Simulation summary

According to r2SCAN+U, trigonal SnNpKBr6 (#163) has an average K Bader charge of 0.87 e, an average Np Bader charge of 1.99 e, an average Sn Bader charge of 1.22 e and an average Br Bader charge of -0.68 e.
According to DFT (r2SCAN), Ag8In (I4/mmm) has an average Ag Bader charge of -0.06 e and an average In Bader charge of 0.46 e.
At the DFT (r2SCAN) level, rhombohedral Zn8NbZr2Sc (#160) shows an average Sc Bader charge of 1.40 e, an average Zr Bader charge of 1.19 e, an average Nb Bader charge of 0.44 e and an average Zn Bader charge of -0.53 e.
At the r2SCAN+rVV10 level, triclinic NbAg2RbBr8 (#2) shows an average Rb Bader charge of 0.87 e, an average Ag Bader charge of 0.51 e, an average Nb Bader charge of 2.13 e and an average Br Bader charge of -0.50 e.
According to DFT (r2SCAN), orthorhombic NaKGeO3 (#33) has an average K Bader charge of 0.85 e, an average Na Bader charge of 0.88 e, an average Ge Bader charge of 2.39 e and an average O Bader charge of -1.37 e.
According to DFT (r2SCAN), rhombohedral Rh12SrSi6 (#166) has an average Sr Bader charge of 1.49 e, an average Rh Bader charge of -0.67 e and an average Si Bader charge of 1.10 e.
At the DFT (r2SCAN) level, orthorhombic Au5Ba6As (#71) shows an average Ba Bader charge of 1.26 e, an average Au Bader charge of -1.18 e and an average As Bader charge of -1.67 e.
At the DFT (r2SCAN) level, CuInHfSe4 (Imma) shows an average Cu Bader charge of 0.49 e, an average In Bader charge of 1.24 e, an average Hf Bader charge of 2.11 e and an average Se Bader charge of -0.96 e.